Compound, Theory, Result
Pnma GdScO3(001) on Pnma SrSnO3(001), r2SCAN+rVV10, work of separation 3.34 J/m²; shortest distance across 2.06 Å; interface dipole -0.262 eV
cubic HfN(100)/cubic Ti3AlC(100) junction, r2SCAN+rVV10, work of separation 3.18 J/m²; shortest distance across 2.09 Å; contact potential -2.20 eV